Computed values

Gd2SrF8 in #12 was studied in r2SCAN+SOC, where its magnetic anisotropy energy density equals 0.20 MJ/m³ and its magnetocrystalline anisotropy (MCA) equals 0.095 meV per magnetic atom.

N at the Se position in Ba2OSe in #31 (in the growth limit that most favours this defect) was studied in r2SCAN+rVV10 with HSE06 band edges, where its defect formation energy ΔHD,q (q = 0, EF = EV) equals 1.24 eV.

Within r2SCAN+rVV10, Bi2IrCa in #129 is found to have an electric field gradient (EFG) Vzz at iridium nuclei of -6.34 ×10²¹ V/m² and a η of the EFG at Ir of 0.00.

Within r2SCAN with HSE06 band edges, Rb on La's site in RbLaW2O8 in C2/m (in the growth that favours it most) is found to have a formation energy with the Fermi level at midgap of 1.41 eV.

CrVB3 in #63 was studied in r2SCAN+SOC, where its orbital contribution to the V magnetic moment with spins oriented along [0.42 0.14 1] equals -0.002 μB, its orbital contribution to the Cr magnetic moment with spins oriented along [0.42 0.14 1] equals -0.005 μB, its orbital contribution to the V magnetic moment with spins oriented along [0.43 −0.22 1] equals 0.001 μB and its orbital contribution to the Cr magnetic moment with spins oriented along [0.43 −0.22 1] equals -0.005 μB.

Within r2SCAN+U+rVV10, VUCsCl6 in #149 is found to have a total spin mag. moment incl. SO coupling of 0.10 μB per formula unit.

Within r2SCAN+rVV10, Ga2Te2S in #9 is found to have a 1D u_rms(Ga) at 298 K of 0.115 Å, a 1D u_rms(Te) at 298 K of 0.124 Å and a 1D u_rms(S) at 298 K of 0.111 Å.

C40 tantalum disilicide in #180 was studied in DFT-r2SCAN, where its largest gap in the phonon spectrum equals 18 cm^-1.

SnO(SO4) in C2/c was studied in DFT-r2SCAN, where its 1D u_rms(Sn) at 298 K equals 0.076 Å, its 1D u_rms(S) at 298 K equals 0.078 Å and its 1D u_rms(O) at 298 K equals 0.111 Å.

Au6PdV in #123 was studied in r2SCAN+SOC, where its μ_orb of V (spins ∥ b) equals 0.067 μB and its orbital contribution to the V magnetic moment with spins oriented along the c axis equals 0.042 μB.

Al3AuLa2 in #69 was studied in DFT-r2SCAN, where its electric field gradient (EFG) Vzz at gold nuclei equals 45.8 ×10²¹ V/m², its η of the EFG at Au equals 0.01, its Au NQCC (absolute value) equals 605 MHz and its position of the highest-frequency peak in the gold NQR spectrum equals 303 MHz.

Within HSE06+SOC, holes in Bi2Sn5S8 in P-3m1 is found to have a maximum power factor divided by relaxation time at 600 K with a Seebeck coefficient magnitude of at least 100 μV/K of 11 ×10¹⁰ W/(m K² s) and a maximum power factor divided by relaxation time at 900 K with a Seebeck coefficient magnitude of at least 100 μV/K of 19 ×10¹⁰ W/(m K² s).

Within DFT-r2SCAN, a neutral vacancy on the C sublattice in SiC (carborundum) in #186 (carbon-rich environment, lattice site 2b: x/a = 1/3, y/b = 2/3, z/c = 0.36) is found to have a ΔEf of 4.9 eV.

In2HgCsBr8 in #148 was studied in r2SCAN+rVV10, where its Hg NQCC (absolute value) equals 2.47 MHz and its position of the highest-frequency peak in the mercury NQR spectrum equals 1.24 MHz.

CaNa2P4O12 in #125 (T = 300 K) was studied in DFT-r2SCAN, where its phononic part of the thermal conductivity for heat flow along the crystallographic a axis equals 2.3 W/mK and its κL,b equals 2.3 W/mK.

Eu2SiSe4 in #11 was studied in r2SCAN+U, where its Weiss temperature θW equals -5.1 K.

Ag2BaSiSe4 in #121 was studied in GW (G₀W₀@r2SCAN), where its calculated energy band gap equals 1.5 eV. Measurements on it find a band gap of 1.83 eV (tetragonal).

HfTiI6 in C2/m was studied in r2SCAN+U+rVV10 shifted to the HSE06 gap, where its refractive index at 589 nm equals 2.27.

InP3O9 in Cc was studied in DFT-r2SCAN, where its root-mean-square displacement of indium atoms along a at 298 K equals 0.076 Å, its In rms displacement from equilibrium along b, ⟨u_b²⟩^(1/2), at 298 K equals 0.079 Å, its √⟨u_c²⟩ of In at 298 K equals 0.078 Å, its root-mean-square displacement of phosphorus atoms along a at 298 K equals 0.078 Å, its P rms displacement from equilibrium along b, ⟨u_b²⟩^(1/2), at 298 K equals 0.078 Å and its √⟨u_c²⟩ of P at 298 K equals 0.080 Å.

Within DFT-HSE06, PaCa3N4 in #13 is found to have a calculated energy band gap of 0.5 eV.

Within DFT-r2SCAN, Au-197 Mossbauer data on Sn8Au6Ba in #148 is found to have a quadrupolar splitting for Au of 1.40 mm/s, an electric field gradient (EFG) Vzz at gold nuclei of 13.0 ×10²¹ V/m² and a η of the EFG at Au of 0.29.

Within DFT-r2SCAN, MgIrPt2 in Cmmm is found to have an Ir NQCC (absolute value) of 224 MHz, a position of the highest-frequency peak in the iridium NQR spectrum of 112 MHz, an electric field gradient (EFG) Vzz at platinum nuclei of 10.6 ×10²¹ V/m² and a η of the EFG at Pt of 0.59.

cubic Ge(110) deposited on cubic GaP(110) was studied in r2SCAN+rVV10 with HSE06 band edges (remark: this method missed its lab check), where its conduction band step from GaP to Ge equals -0.38 eV. When the interface of Ge with GaP is measured, the conduction band offset is 0.77 eV (GaP's edge is the higher, (110) face, amorphous Ge on GaP(110), photoemission).

Within r2SCAN shifted to the HSE06 gap, Pa2AgCeO8 in #22 is found to have an α at 589 nm (direct transitions only) of 16 per μm.

Within r2SCAN+SOC, RbMnAsCl6 in P312 is found to have an orbital contribution to the Mn magnetic moment with spins oriented along [−0.03 0 1] of 0.005 μB and an orbital contribution to the Mn magnetic moment with spins oriented along [1 0 0.02] of 0.005 μB.

Within r2SCAN with HSE06 band edges, interstitial Y in Gd2S3-type yttrium sesquioxide (in the growth limit that most favours this defect) (remark: further charges may be stable) is found to have a formation energy with the Fermi level at midgap of 1.22 eV.

Li on Mg's site in Mg4ZnO5 in C2/m (site 4i at 0.2 0 0.8, in the growth that favours it most) was studied in r2SCAN with HSE06 band edges (remark: further charges may be stable), where its defect formation energy ΔHD,q (q = +1, EF = EV) equals 2.06 eV.

SrRuIrB2 in I-4m2 was studied in DFT-r2SCAN, where its η of the EFG at B equals 0.01.

a-SiO2 with a Mn3Ca metal gate was studied in DFT-r2SCAN (remark: a learned potential made the glass; the effective work function missed its lab check), where its rigid work of separation equals 1.934 J/m2.

Within r2SCAN with HSE06 band edges, Nb at the Ti position in TiSe2O6 in #14 (in the growth limit that most favours this defect) (remark: further charges may be stable) is found to have a defect formation energy ΔHD,q (q = +1, EF = EV) of -2.43 eV and a defect formation energy ΔHD,q (q = 0, EF = EV) of 1.06 eV.

1L-GeI2/1L-BiTeBr was studied in r2SCAN+rVV10, where its potential step due to the interface dipole equals -0.036 eV.

Within r2SCAN with HSE06 band edges, a Nb-on-Pb antisite defect in Pb2NbO8Se2Cl in #4 (2a (0.31, 0.45, 0.52)) (remark: further charges may be stable) is found to have a trap level Et − Ev (3+/2+) of 2.39 eV, a trap depth Ec − Et (3+/2+) of 1.20 eV and a trap depth Ec − Et (2+/+) of 0.84 eV.